Calculated properties

Li2IrSi3 (P63/mmc)
functional: r2SCAN
bulk elastic modulus: 123 GPa

WBe16Sn7Ge8As32 (P-4)
functional: r2SCAN
bulk elastic modulus: 73 GPa

Zr<sub>2</sub>Sn (I4/mmm)
functional: r2SCAN
bulk elastic modulus: 102 GPa

Hf<sub>2</sub>Nb<sub>2</sub>Rh (I4/mmm)
functional: r2SCAN
bulk elastic modulus: 163 GPa

Ca<sub>3</sub>Ir<sub>2</sub>In<sub>2</sub> (Pbcm)
functional: r2SCAN
bulk elastic modulus: 61 GPa

HfCoZn (Cmcm)
functional: r2SCAN
bulk elastic modulus: 162 GPa

Sc<sub>3</sub>Pd<sub>4</sub>In (Im-3m)
functional: r2SCAN
bulk elastic modulus: 125 GPa

ZrTi<sub>2</sub>Ge (P4<sub>2</sub>/n)
functional: r2SCAN
bulk elastic modulus: 119 GPa